DD-r2SCAN predicts that the H–C complex ($\mathrm{H_{i}}$–$\mathrm{C_{O}}$) in alpha-Al$_{2}$O$_{3}$ (spin magnetic moments of 1 and 0 μB in charge states +2 and +1, respectively, metastable in charge state +2) (remark: one charge is never the lowest (negative U); such values missed their lab check) has a Franck–Condon energy E$_{FC}$ in final charge state +2, from the ground-state geometry of initial charge state +1 of 1.87 eV, a Huang–Rhys factor in charge state +2, starting from the geometry of charge state +1 of 27, an effective phonon frequency ħΩ for charge state +2 in the +2/+1 configuration coordinate diagram of 64 meV, a Franck–Condon energy E$_{FC}$ in final charge state +1, from the ground-state geometry of initial charge state +2 of 2.15 eV, a Huang–Rhys factor in charge state +1, starting from the geometry of charge state +2 of 29 and an effective phonon frequency ħΩ for charge state +1 in the +2/+1 configuration coordinate diagram of 69 meV.
r2SCAN+rVV10 gives one triplet O2 molecule in vitreous Hf$_{2}$Si$_{2}$O$_{5}$N$_{2}$ (site of lowest insertion energy in one supercell, nearest atom of the unperturbed glass 2.46 Å from its center, tightest contact O–O 2.52 Å, thermal motion neglected) (remark: a learned potential made the glass; the search can miss sites where the gas takes an electron or reacts) a sum of the net Bader charges of the molecule's atoms of -0.15 e, a spin moment on the molecule normalized to the free-molecule value of 0.93, a bond length r of the molecule of 1.229 Å, a maximum host-atom displacement of 0.18 Å and a strain energy E$_{strain}$ of the host glass of 0.17 eV.
r²SCAN gives Cd diffusing interstitially in Ni$_{2}$Si [Pnma, no. 62] (c > a > b) (remark: not checked against measurements; the whole cell distorts, so it may depend on the cell's size) a migration energy along [010] of 1.51 eV, a migration energy for three-dimensional diffusion of 1.74 eV and a dissolution energy of Cd at the rate-limiting saddle point (reference: bulk cadmium) of 6.80 eV.
ωB97X-D3(BJ) gives gaseous MoCl5(OSiMe3) (name: pentachloro(trimethylsiloxo)molybdenum) a ZPVE of 3.354 eV.
ωB97M-V/SMD//B3LYP-D4 gives the aqueous cleavage of the Sn-O bond of Sn(OH)2F-OSn(OH)3 (a cluster model of SnO2) by HCl (3 further explicit waters, etchant at 1 mol/L, its parts already together, a path on which the metal first binds the new group) (remark: this method missed its lab check; includes the metal's uptake of water; the metal may hold too few waters; forms with a further bridge, which can be much lower, were left out) a Gibbs energy change ΔG for forming the prereaction complex from the separated reactants at 25 °C of -102.4 kJ mol⁻¹, a ΔG of TS1 for Sn-Cl bond formation at 25 °C with respect to the separate reactants of -87.2 kJ mol⁻¹, a relative Gibbs energy ΔG of the intermediate (bond uncleaved, incoming non-water group bound to the metal, 25 °C, separated reactants as zero) of -151.2 kJ mol⁻¹, a ΔG‡(TS2) with respect to the separated reactants for Sn–O bond scission at 25 °C of -101.4 kJ mol⁻¹ and a Gibbs free energy of the product complex relative to the separated reactants at 25 °C of -119.8 kJ mol⁻¹.
r²SCAN predicts that a Zn atom (bonded to 4 O; to 5 O without the defect; 2.55 Å from the defect) at an O vacancy (charge +2; the missing O was bonded to 2 In and 2 Zn; nearest metals Zn at 2.2 Å, In at 2.2 Å, Zn at 2.6 Å, In at 2.6 Å and Ga at 3.3 Å) in non-crystalline In–Ga–Zn oxide with [In]:[Ga]:[Zn] = 5:1:6 (remark: not checked against measurements; a learned potential made the glass; without the cell's charged background, about 0.2 eV higher per unit of positive charge; with the core hole its sign may differ) has a ΔE$_{B}$(Zn 1s, initial state) with respect to the pristine-film Zn average of 0.21 eV and an initial-state ΔBE(Zn 1s) vs. the same atom without the defect of 0.18 eV.
rev-vdW-DF2 gives the reaction SiH3N(CH3)2* → SiH2N(CH3)2* + H* on Co/Si-terminated CoSi(100) precovered with 0.6 iPr-dad per nm² (1.56 nm² cell, iPr-dad: 1,4-diisopropyl-1,4-diazabutadiene) a breaking Si-H bond distance at the TS of 2.26 Å, a ν$_{imag}$ of the transition state (magnitude, slab frozen) of 397 cm-1, a q$_{ads}$(TS), net Bader charge of -0.24 e and a ΔE$_{ZPE}$‡ for the forward reaction of -0.05 eV.
optB88-vdW//rev-vdW-DF2 gives the dissociation Si$_{3}$H$_{8}$* → SiH$_{3}$SiHSiH$_{3}$* + H* on the mixed Ni/Si-terminated NiSi(111) surface precovered with 1.9 dmap per nm² (1.54 nm² cell, dmap: 1-dimethylamino-2-propoxide) (remark: not checked against measurements; an adsorbed state may be short-lived; it may split as it lands; the layer rearranges into a lower form than its reference; the layer has a lower arrangement that the search missed) a ΔE of reaction with adsorbates at infinite separation of -0.75 eV.
r2SCAN+rVV10 predicts that the band of the rock of CH3 bonded to Si (the 3rd highest in wavenumber of 3 such; one mode per cell) at the reacting site after the step Si-H* + SiMe3(NMe2) → Si-SiMe3* + HNMe2 on Si(100)-(2×1):H with one H bonded to each Si of every dimer (slab model with a cell area of 1.2 nm²) (remark: the product may have lower forms) has an ω$_{harm}$ of 667 cm-1 and a harmonic vibrational frequency upon H-to-D isotopic substitution of 502 cm-1.
optB88-vdW//rev-vdW-DF2 predicts that dissociation of adsorbed Cu(hfac)(cod) into adsorbed Cu(cyclo[CCH$_{2}$CH$_{2}$CHCHCH$_{2}$CH$_{2}$CH])(hfac) and adsorbed H on Al-terminated θ-CuAl$_{2}$(001) carrying 3.8 preadsorbed C$_{2}$H$_{5}$ per nm² (1.83 nm² cell, cod: 1,5-cyclooctadiene, hfac: hexafluoroacetylacetonate) (remark: the same calculation in rev-vdW-DF2 missed its lab check on clean surfaces' barriers; the barrier may be too high, as the path starts above the reactants' lowest state; the surface itself rearranges; the layer rearranges into a higher form than its reference, and a lower one may exist; the clean surface was searched harder than the layer; it binds differently on the clean surface) has a coverage-induced shift of the transition-state energy from its clean-surface value, both relative to the gas phase of 0.54 eV.
rev-vdW-DF2 gives the reaction Zr(C2H5)F3* → ZrF3* + C2H5* on Al-terminated D023-ZrAl3(110) a breaking Zr-C bond distance at the TS of 3.88 Å, a ν$_{imag}$ of the transition state (magnitude, slab frozen) of 128 cm-1, a q$_{ads}$(TS), net Bader charge of -1.52 e and a ΔE$_{ZPE}$‡ for the forward reaction of -0.04 eV.
r²SCAN predicts that interstitial O in amorphous In-Ga-Zn oxide (In:Ga:Zn = 3:1:1) (charge -2, as an oxide ion, with O bonded to In at 2.15 Å, In at 2.15 Å, In at 2.20 Å, In at 2.30 Å) (remark: a learned potential made the glass) has a highest harmonic LVM wavenumber of the defect in a rigid host of 500 cm-1 and an AIM charge q(O) of that atom of -1.30 e.